Calculated properties

DFT-HSE06 gives ZrZnGe2 (No. 129) an incompressibility of 112 GPa.

DFT-PBEsol gives ordered LiBeP0.5As0.5 (No. 99) an incompressibility of 60 GPa.

DFT-PBEsol gives Ti4WRu3 (No. 123) an incompressibility of 226 GPa.

N12 predicts that HfVPd2Si4 (P4/mmm) has an incompressibility of 190 GPa.

PET-OMat-S (machine-learned potential) predicts that Cu4SiP (No. 166) has an incompressibility of 114 GPa.

rVV10 gives P8Se3S (Cm) an incompressibility of 28 GPa.

PET-OMAD-S (machine-learned potential) gives AuSiAs (No. 160) an incompressibility of 69 GPa.

PET-OMat-S (machine-learned potential) gives Co3PdN (Pm-3m) an incompressibility of 200 GPa.

PET-OMAD-S (machine-learned potential) gives ordered Ga0.5In0.5S (No. 160) an incompressibility of 49 GPa.

PET-MAD-S 1.6+D3(BJ) (machine-learned potential) predicts that YGaF6 (No. 225) has an incompressibility of 95 GPa.

DFT-PBEsol gives Be4CdTe5 (No. 119) an incompressibility of 56 GPa.

DFT-HSE06 gives TaV3P2 (No. 107) an incompressibility of 236 GPa.